Computed values

With r²SCAN, we obtain for intermetallic Nb2CoAl4 [Cm] (opposite spins on successive (010) layers) a ρ_calc of 5.445 g/cm3 and an average nearest-neighbor distance ⟨dNN⟩ of 2.607 Å.

Calculations on Cu4Si2SeSTe4 [Cm] with r²SCAN yield a ρ_calc of 5.487 g/cm3, an average nearest-neighbor distance ⟨dNN⟩ of 2.401 Å, a lattice constant a of 6.961 Å, a b of 12.20 Å, a lattice parameter c of 6.958 Å and a conventional unit cell angle β of 107.4 °.